Computed values

Crystal & Symmetry & Case & observed & Theory & Remark & Result \\
\hline
CaO3 & - & film with its surfaces parallel to the (010) planes, thickness ≈ 9 Å & - & HSE12s & - & theoretical smallest direct gap 5.267 eV \\
ordered YSc2.5In0.5N4 & R3m & neutral yttrium vacancy (site 2 of 2), cell size N_atoms = 48 & - & SOGGA & doubtful: the moment doesn't fit the electron count, so bands are partly filled on this k-mesh & theoretical widest gap near the Fermi level 0.533 eV; theoretical gap between filled and empty levels 0.000 eV \\
ordered PbSe0.4Te0.6 & I4/mmm & (100) facet, 4.5-Å-thick slab & - & mBEEF & doubtful: it includes the strain energy of another functional's geometry & surface energy 0.2 J/m2 \\
Ga3Al3PAs5 & P1 & neutral aluminum vacancy (site 1 of 3), relative to the pure elements, supercell of 24 atoms & - & DFT-LDA & doubtful: it includes the strain energy of another functional's geometry & defect formation energy 4.2 eV \\
Mg4La2PtAg & Amm2 & - & - & r2SCAN meta-GGA & - & density of states within about 0.4 eV of the Fermi level 0.569 states/eV per atom \\
Ba2SrBi2 & P-3m1 & - & - & r2SCAN meta-GGA & - & volume 45 Å³/atom \\
rutile WO2 & P42/mnm & S substituting for O, 12.5% S & - & WC & doubtful: the cells may differ in a second way, such as a distortion that only some of them made, so their differences needn't come from the stated change & density of states within about 0.4 eV of the Fermi level 0.327 states/eV per atom \\
HgZn2SSe2 & Cm & antimony substitutional on selenium (next to 2 Hg and 2 Zn), 1 in every 12 substituted & - & DFT-LDA & doubtful & net spin moment of the cell 0.319 μB; largest spin moment on one atom 0.117 μB \\
Zr3Co2PtAl3 & P-62m & (10-10) facet, 12.0-Å-thick slab & - & r2SCAN meta-GGA & - & mean distance to the nearest neighbour 2.545 Å; distance between the film's outermost nuclei 10.61 Å; shortest distance between two atoms 2.461 Å \\
CrTiTaC3 & Cm & neutral tantalum vacancy (site 2 of 2), relative to the pure elements, supercell of 24 atoms & - & MACE-MPA-0 (machine-learned potential) & doubtful & defect formation energy 5.2 eV \\
Mo2VSe2Te4 & P3m1 & bismuth substitutional on selenium (site 1 of 2), 1 in every 8 substituted & - & rVV10 & doubtful: the moment doesn't fit the electron count, so bands are partly filled on this k-mesh & net spin moment of the cell 4.125 μB; largest spin moment on one atom 1.208 μB \\
hexagonal lanthanum oxysulfide & - & - & a = 4.04 Å (hexagonal), density 5.81 g/cm³ (hexagonal) & r2SCAN meta-GGA & - & lattice constant a 4.054 Å; lattice constant c 6.955 Å; density 5.734 g/cm³; mean distance to the nearest neighbour 2.541 Å; shortest distance between two atoms 2.415 Å \\
AgZnIn & P3m1 & magnesium substitutional on indium, 1 in every 9 substituted & - & r2SCAN meta-GGA & - & lattice constant a 3.105 Å; lattice constant c 6.750 Å; mean distance from the doped site to its 12 nearest neighbours 3.006 Å; change in volume per atom -1.183 % \\
beta-strontium orthosilicate & - & sodium substitutional on strontium (8-fold site), 1 in every 8 substituted & - & PBEsol+D3(BJ) & doubtful: it includes the strain energy of another functional's geometry & substitution energy 5.1 eV \\
SrPd4Al8 & C2/m & neutral aluminum vacancy (10-fold site), cell size N_atoms = 26 & - & HSE06 hybrid DFT & - & density of states within about 0.4 eV of the Fermi level 0.293 states/eV per atom \\
ordered Ga0.4Al0.3In0.3P0.4Sb0.6 & Cm & - & - & PET-OMat-S (machine-learned potential) & - & longitudinal speed of sound in a polycrystal 4.321 km/s; transverse speed of sound in a polycrystal 2.411 km/s; elastic Debye temperature 263.7 K \\